Simulation summary

* clean (111) surface of rhodium, surface Rh atom (bonded to 9 Rh, and to Cl of the adsorbate; 0.1 Å above the adsorbate-free surface's top heavy atom; one of 2 alike) beside intact adsorbed GaCl3, surface coverage 1.01 nm⁻²: r2SCAN ΔSCF on r2SCAN+rVV10 geometries (remark: its lab check passed, but had no case like this; at best metastable, as a reacted form is lower) Rh 3d5/2 binding energy (referenced to the Fermi level, calibrated to one measured line) 307.02 eV, Rh 3d5/2 CLS relative to the substrate component -0.20 eV, initial-state term of ΔEB(Rh 3d5/2) relative to the substrate line -0.30 eV, final-state relaxation term in BE(Rh 3d5/2) − BE(substrate Rh 3d5/2) 0.10 eV